PBEsol+SOC run on rhombohedral Po (0001), 12.6 Å thin film (remark: doubtful) finished: electronic density of states near the Fermi level (within about 0.2 eV) = 0.808 states/eV per atom